First-principles data

Q: What does r2SCAN+rVV10 give for Pb3SnS4 (P21/m)?
A: The formation energy per atom is -0.7 eV atom⁻¹.

Task: estimate the r2SCAN+SOC result for the (10-10) surface of hR24-WB3 (R-3m) (4.5 Å film).
Answer: work function 5.4 eV

Q: What does r2SCAN give for Br substituting for S (site 2 of 2) in Y4CSeS2 (P2/m) (1 in 8)?
A: The substitution energy is 1.1 eV.

Q: What does r2SCAN give for PtCo3Ge4 (Pm)?
A: The formation energy per atom is -0.2 eV atom⁻¹.

Task: estimate the r2SCAN+D4 result for a neutral Ag vacancy (VAg) (site 2 of 2) in AgPS4 (P-1) (36-atom host supercell).
Answer: net magnetic moment of the simulation cell (spin only) 1 μB and largest local spin magnetic moment μ_spin 0.232 μB

Task: estimate the PET-MAD-S 1.6 (machine-learned potential) result for a Si-on-Se substitution (SiSe) (site 3 of 4) in 6R-tantalum(IV) selenide (R3m) (on 1 of 16 sublattice sites) (remark: doubtful: it includes the strain energy of another functional's geometry).
Answer: substitution energy 2.8 eV

Q: What does HSE06 give for a Zr-on-Hf substitution (Zr(Hf)) in MgV2HfO6 (R3) (on 1 of 4 sublattice sites) (remark: doubtful: it includes the strain energy of another functional's geometry)?
A: The substitution energy is 0.2 eV.

Q: What does LDA give for Rh2MoWO10 (Pmm2) (remark: doubtful)?
A: The total magnetic moment per atom is 0.0 μ_B/atom.

Task: estimate the vdW-DF-cx result for a Tl-on-Ga substitution (TlGa) in MgGa2SnAs4 (I-42m) (on 1 of 8 sublattice sites) (remark: doubtful: it includes the strain energy of another functional's geometry).
Answer: substitution energy 1.0 eV

Task: estimate the PBEsol result for Sc2Pb3Ge (Pm).
Answer: D_calc 9.298 g/cm^3, average distance from each atom to its closest neighbor 3.014 Å, average distance between Ge and its 8 nearest neighbours 3.057 Å and average distance between Pb and its 8 nearest neighbours 3.113 Å

Task: estimate the r2SCAN result for YAl (001) (Cmcm) (4.4 Å thick film).
Answer: work function 3.4 eV

Q: What does r2SCAN give for a neutral P vacancy in MnPdP (P4/nmm) (24-atom cell)?
A: The electronic density of states near the Fermi level (within about 0.4 eV) is 0.386 states/eV per atom, the DOS spin polarization near EF is -32.54 %, the net magnetic moment of the simulation cell (spin only) is 20 μB and the largest local spin magnetic moment μ_spin is 2.856 μB.